Simulation summary

According to r2SCAN+rVV10, a (100)-oriented tetragonal LaRhGe3 surface (#107) (6.6 Å thick film) has a work function of 4.03 eV.
At the r2SCAN meta-GGA level, a (110)-oriented zinc-blende BAs surface (8.5 Å thick film) shows an ionization potential of 5.40 eV.
At the r2SCAN meta-GGA level, monoclinic Y6Sc4InGaN12 (#12) shows a hole mass (harmonic mean over directions) of 0.461 m_e.
At the DFT (PBEsol) level, the (100) surface of Ti3MoSi2C6 (C2) (4.8 Å film) shows a work function of 4.28 eV.
At the DFT (PBEsol) level, In2CdSnO4 (Pmm2) shows a lattice constant a of 3.570 Å, a lattice constant b of 7.642 Å and a lattice constant c of 4.728 Å.
According to DFT (PBEsol), a neutral vacancy on the O sublattice (site 4 of 4) in monoclinic ordered Hf0.5Ti0.5O2 (#4) (24-atom host supercell, chemical potentials taken from the elemental phases) has a formation energy of 5.60 eV.
At the PW91 level, Fe replacing Pd in tetragonal PdNiGe (#129) (25% Fe-doped) shows a density of states within about 0.4 eV of the Fermi level of 0.475 states/eV per atom, a spin polarisation near the Fermi level of -52.07 %, a net spin moment of the cell of 1.65 μB and a largest spin moment on one atom of 2.066 μB.
According to DFT (PBEsol), cubic Au (#229) (remark: doubtful) has a density of states within about 0.4 eV of the Fermi level of 0.246 states/eV per atom.
According to PET-OMat-S (machine-learned potential), Se replacing S in vysotskite (PdS) (site fraction 1/16) has a substitution energy of 0.18 eV.
At the r2SCAN meta-GGA level, neutral antisite Se on the S sublattice (next to 2 Hf and 1 Sn) in a sheet of Hf3SnSe2S6 (36-atom host supercell) shows a computed widest gap near the Fermi level of 0.319 eV and a computed gap between filled and empty levels of 0.319 eV.
According to PW91, a (11-20)-cut slab of Ge3C (~7 Å thick) (remark: doubtful: the gap is so narrow that the bands may be crossed or inverted) has a computed band gap of 0.14 eV.
According to DFT (PBEsol), Al replacing Si (site 1 of 3) in monoclinic ordered Sn1.5Si1.5N4 (#6) (site fraction 1/6) (remark: doubtful) has a net spin moment of the cell of 0.101 μB and a largest spin moment on one atom of 0.105 μB.
According to DFT-LDA, a (001)-oriented cubic EuS surface (#225) (11.4 Å thick film) (remark: doubtful) has a density of states within about 0.2 eV of the Fermi level of 0.899 states/eV per atom and a spin polarisation near the Fermi level of 81.02 %.
At the r2SCAN meta-GGA level, the (100) surface of CdBiS2Br (C2/m) (13.2 Å film) (remark: doubtful: it includes the strain energy of another functional's geometry) shows a surface energy of 0.39 J/m2.
Experimentally, Cu2GeSe3 (Imm2) has a formation enthalpy of -174.5 kJ/mol (298 K, EMF). At the PET-MAD-S 1.6 (machine-learned potential) level, orthorhombic Cu2GeSe3 shows a formation energy of -0.29 eV/atom.
According to MS2, a (11-20)-oriented trigonal ordered CdS0.5Se0.5 surface (#156) (4.2 Å thick film) (remark: doubtful: it includes the strain energy of another functional's geometry) has a surface energy of 0.29 J/m2.